Simulation summary

tetragonal LuMn2Ge2 (space group I4/mmm); r2SCAN; 4s orbital population per Ge atom (occupied states) 1.4; centre of gravity of the occupied Ge 4s states with respect to the Fermi energy -9.48 eV; 4p orbital population per Ge atom (occupied states) 3.3; centre of gravity of the occupied Ge 4p states with respect to the Fermi energy -3.51 eV
trigonal MgNb3Co8 (space group P3m1); r2SCAN; rigidity modulus 41.9 GPa; Young's modulus E 117 GPa; negative ratio of transverse to axial strain 0.39; density 8.24 g/cm³; K 183 GPa; universal anisotropy 0.25
monoclinic InTeI (space group P21/c); r²SCAN+rVV10; hole density-of-states effective mass 1.2 m_0; effective density of states for holes at room temperature 3.5e+19 cm^-3; energy spacing of the two uppermost valence bands 0.00 eV
Mg2Ni3Rh (space group P63/mmc); r2SCAN; ρλ product along the least favorable axis 36.2 ×10⁻¹⁶ Ω m²; current spin polarization 14 %